Calculated properties

We ran DFT (PBEsol) on copper substituting for vanadium (Cu_V) in alpha-V2O5 [No. 59] (1 in 8) and found that its cell parameter a is 3.554 angstrom, its cell length b is 11.55 angstrom, its lattice constant c is 4.226 angstrom, its average nearest-neighbor distance at the 5-coordinate dopant site is 1.871 angstrom and its per-atom volume change ΔV/V0 is -2.543 %. When the (10-11) surface of MnSn [P6/mmm] (4.2 Å film) is calculated with HSE06 hybrid DFT, the largest atomic spin magnetic moment is 4.233 μ_B. We ran DFT (PBEsol) on the TiTa2NbMo4 (11-20) surface [No. 166] (11.3 Å film) and found that its calculated band gap Eg is 0.00 eV. When AgZnPO4 [No. 82] is calculated with LMBJ, the calculated band gap Eg is 4.12 eV. When ordered RuCl2.5Br0.5 [No. 38] is calculated with r²SCAN+D3(BJ), the D(E) averaged from about 0.4 eV below to about 0.4 eV above EF is 0.695 states/eV per atom. We ran MS0 on nitrogen substituting for oxygen (N_O) (site 14 of 15) in Ti8O15 [No. 2] (1 in 30) (remark: doubtful: it includes the strain energy of another functional's geometry) and found that its substitution energy E_sub is 3.13 eV. When FeCo2Ni [No. 99] is calculated with PET-OMat-S (machine-learned potential), the volume is 11.0 Å3/atom. We ran r2SCAN meta-GGA on tungsten substituting for tantalum (W_Ta) (site 1 of 3) in Ta6VC7 [No. 166] (16.7% W) and found that its cell parameter a is 3.123 angstrom, its lattice constant c is 53.26 angstrom, its average nearest-neighbor distance at the 6-coordinate dopant site is 2.193 angstrom and its per-atom volume change ΔV/V0 is -1.015 %.